Calculated properties

B6TeO12 (R-3) by HSE06 => net magnetization 0.0 μB per atom
monoclinic Zn$_2$PdAuO$_4$ (zinc palladium gold oxide) (P2/m) by HSE06 => net magnetization 0.0 μB per atom